Simulation summary

formula & theory & remark & result \\
\hline
oxygen on Co(0001) at +1% strain & PET-MAD (a learned potential) & - & adsorption energy of oxygen at a coverage of 1/4 ML -4.15 eV; O adsorption energy (θ = 1/4 → 1/2 ML) -3.41 eV; adsorption energy of oxygen on increasing the coverage from 1/2 to 1 ML -2.17 eV; out-of-plane O vibration frequency at 1/4 monolayer 543 cm-1 \\
Ru(21-30) GB & LDA (CP2K, unrelaxed, basis: double-ζ polarised) & - & resistance-area product 0.6006 fΩ m² \\
a-Ti0.33(Si,Ge)0.67/Si0.5Ge0.5 junction (sample 3) with one Ge atom of the amorphous film (site 5, next to 3 Ti and 2 Si) replaced by As & PET-MAD (a learned potential, unrelaxed) & - & impurity segregation energy from the bulk -0.714 eV \\
B-on-Si defect in atomic layer 5 (site 1, next to 4 Si atoms) of the Si/amorphous Ti0.50Si0.50 junction, sample 10 & PET-MAD (a learned potential, unrelaxed) & - & impurity segregation energy from the bulk 0.000853 eV \\
O* on the Au(111)-supported Pt monolayer with +2% applied strain & the mean of r2SCAN and BEEF-vdW & may be unconverged & work-function change Δφ at 1/4 monolayer -0.02 eV \\
O on Ti(0001) & PET-MAD (a learned potential) & - & adsorption energy of oxygen at a coverage of 1/4 ML -7.18 eV; O adsorption energy (θ = 1/4 → 1/2 ML) -7.10 eV; adsorption energy of oxygen on increasing the coverage from 1/2 to 1 ML -6.34 eV; out-of-plane O vibration frequency at 1/4 monolayer 492 cm-1 \\
a Σ27(552) grain boundary in Mo with its roomy atom taken out and S for its tight atom & PET-MAD (a learned potential, grain ang: 18, relaxed ang: 14) & - & average segregation energy per defect -1.62 eV; excess volume 0.928 Å \\
Cu Σ13(510) CSL boundary & LDA (SIESTA, on a learned potential's structure, single-ζ) & - & resistance-area product 0.1062 fΩ m² \\
substitutional Sn atom on Ge site 4 of atomic plane 1, coordinated by 2 Ti and 2 Si, in wide sample 5 of an amorphous Ti0.50(Si,Ge)0.50 contact to Si0.5Ge0.5 & r²SCAN & - & volume increase due to the dopant 4.81 Å³; remaining energy difference once the dopant is removed -0.00015 eV; magnitude of the residual volume change after removing the dopant 0.38 Å³ \\
Si hopping along O-Si⁴⁺-O at a Si(110)/SiO2 interface, model A (around 8: Si-O-Si 129° and 153°) at +0.8% strain & r2SCAN (VASP, on a learned potential's structure) & - & formation energy referenced to the atom in crystalline Si 3.71 eV; energy after the jump minus energy before 2.25 eV \\
As hop at Si(111)/SiO2 (interface model A, path Si¹⁺-O-Si⁴⁺, across #35, Si-O-Si = 151°, strain ε = -7.0%) & PET-MAD (a learned potential) & - & formation energy referenced to the atom in crystalline Si 2.42 eV; activation energy for migration 2.08 eV \\
Σ5(210) grain boundary in Ir with substitutional Cl at the loose site & LDA (Quantum ESPRESSO, on a learned potential's structure) & - & average segregation energy per defect -1.90 eV \\
O2 on a one-atom-thick Pt overlayer on Ir(111) with 3/8 ML of O adatoms at sites neighboring the pair & BEEF-vdW (VASP) & - & activation barrier for dissociation of O2 0.79 eV; dissociative adsorption energy of O2 0.735 eV; Φ before O2 adsorption 6.45 eV \\
substitutional S on Ge site 7 (3 Ti, 2 Ge and 1 Si neighbors) in plane 1 of the amorphous Ti0.50(Si,Ge)0.50/Si0.5Ge0.5 contact (wide sample 3) & r2SCAN (VASP, unrelaxed) & - & impurity segregation energy from the bulk -1.69 eV; change in electron Schottky barrier height -0.0753 eV \\
Sb-doped a-Ti0.50(Si,Ge)0.50/Si0.5Ge0.5 contact (sample 2, dopant on Ge site 3 in plane 4, with 1 Ge and 3 Si neighbors) & a tunnelling model on HSE06 + SOC & - & log10 of the specific contact resistivity in Ω·cm² -9.42 \\
substitutional Se on Si site 3 (1 Ge and 3 Si neighbours) in plane 3 of the a-Ti0.50(Si,Ge)0.50/Si0.5Ge0.5 contact (wide sample 3) & r²SCAN & - & volume increase due to the dopant 5.55 Å³; remaining energy difference once the dopant is removed 0.0014 eV; magnitude of the residual volume change after removing the dopant 0.32 Å³ \\
O2/Pt(111) (strain ε = +2%, θO = 3/8 ML, O distant from the pair) & PET-MAD (a learned potential) & - & activation barrier for dissociation of O2 0.00 eV; dissociative adsorption energy of O2 -2.90 eV \\
Σ9(221) grain boundary in Cu with C in hole 1 and C for its roomy atom and S for its tight atom & r2SCAN (CP2K, on a learned potential's structure) & - & resistance-area product 1.353 fΩ m² \\
Ga_Si at the a-Ti0.50Si0.50/Si contact (sample 7, plane 2, site 2, neighbours: 1 Ti, 4 Si) & a tunnelling model on HSE06 + SOC & - & log10 of the specific contact resistivity in Ω·cm² -8.72 \\
substitutional P on Si site 3 (1 Ge and 3 Si neighbours) in plane 5 of the a-Ti0.50(Si,Ge)0.50/Si0.5Ge0.5 contact (wide sample 3) & r2SCAN (VASP, unrelaxed) & - & impurity segregation energy from the bulk -0.691 eV; change in electron Schottky barrier height -0.419 eV \\
substitutional C at Ge site 17, coordinated by 5 Ti, 1 Ge and 3 Si, on the film side of the a-Ti0.50(Si,Ge)0.50/Si0.5Ge0.5 interface (wide sample 3) & r2SCAN (VASP, relaxed) & - & impurity segregation energy from the bulk -1.69 eV; change in electron Schottky barrier height -0.014 eV; volume increase due to the dopant -12.7 Å³ \\
P for Si in plane 5 (site 1, with 4 Si as neighbours) at a contact of amorphous Co0.50Si0.50 on Si, sample 1 & r²SCAN & - & volume increase due to the dopant -1.66 Å³; remaining energy difference once the dopant is removed 0.00066 eV; magnitude of the residual volume change after removing the dopant 0.12 Å³ \\
a (10-12) grain boundary in Ru with C in hole 2 & PET-MAD (a learned potential) & - & average segregation energy per defect -0.798 eV; grain boundary energy -0.00569 J/m2; excess volume 0.332 Å \\
Ga for Ge in plane 1 (site 1, with 1 Ti, 2 Ge and 2 Si as neighbours) at a contact of amorphous Ti0.33(Si,Ge)0.67 on Si0.5Ge0.5, sample 4 & r2SCAN (our DFT code, unrelaxed) & - & impurity segregation energy from the bulk -0.807 eV; change in electron Schottky barrier height 0.117 eV \\